Computed values

monoclinic Ga2O3, Te_O defect, charge +1, spin 1/2, on the O site with 3 Ga at a mean 1.91 Å, about Cs symmetry, nucleus: Ga with 5 O at 1.90 to 2.14 Å and 1 Te at 2.53 Å, 2.53 Å from the atom with the most spin, mean of 2 alike by HSE06 (remark: this charge is never the stable one; the isotropic part lacks core polarization) => principal ⁶⁹Ga hyperfine value (smallest in size) 18.0 MHz, principal ⁶⁹Ga hyperfine value (middle in size) 18.6 MHz, principal ⁶⁹Ga hyperfine value (largest in size) 31.5 MHz